AuCuSnBi (space group P2/m), +1.6% uniaxial strain along [010] by DFT (PBEsol) -> calculated band gap 0.00 eV
BN3ScY (space group P3m1, trigonal) by r2SCANh (remark: doubtful: the step to a band edge, which was taken from another method's bands, may not hold here) -> calculated band gap 1.04 eV
BeKSb (space group P63/mmc, hexagonal) by GW (G₀W₀@PBE) -> calculated band gap 1.57 eV
N8PbSi5 (space group Pm, monoclinic) by GLLB-SC -> calculated band gap 2.84 eV
vacancy-ordered double perovskite Cl6Cs2Sn (space group Fm-3m, cubic), at 1 gigapascals by HSE06@PBE -> calculated band gap 3.93 eV; vs measured: Cl6Cs2Sn (vacancy-ordered double perovskite, Fm-3m) at ambient pressure: band gap 3.9 eV
GeNi3PtSi3 (space group Pm, monoclinic), +1.5% equibiaxial strain in (001) by DFT (PBEsol) -> calculated band gap 0.00 eV
ordered MoS1.5Se0.5, two-dimensional structure, biaxially strained in plane by +0.5% by DFT-LDA -> calculated band gap 1.66 eV
Ba3NbO9Ti2 (space group Cmmm, orthorhombic) by DFT (PBEsol) -> calculated band gap 0.00 eV